First-principles data

Q: What does HSEsol give for a (001)-oriented film of Ba3Ag2Sn2 intermetallic (slab thickness of about 8 Å, surface indexed in the ordered cell)?
A: The mean density of states in a window of roughly ±0.2 eV centred on EF is 0.621 states/eV per atom.

Task: estimate the WC result for a (110)-oriented surface of Ni2CuAl intermetallic (space group Pmmm, #47) (10.3 Å slab).
Answer: mean density of states in a window of roughly ±0.2 eV centred on EF 0.420 states/eV per atom

Q: What does HSE give for a (010)-oriented surface of BaIn4Sb2 (barium indium antimonide) (space group C2/m, #12) (12.7 Å slab)?
A: The mean density of states in a window of roughly ±0.2 eV centred on EF is 0.302 states/eV per atom.

Task: estimate the AM05 result for a (100)-oriented surface of Fe3Pt4Ni2 intermetallic (space group C2/m, #12) (11.8 Å slab).
Answer: mean density of states in a window of roughly ±0.2 eV centred on EF 1.060 states/eV per atom, degree of spin polarisation around EF -51.35 % and largest local spin magnetic moment μ_spin 3.155 μ_B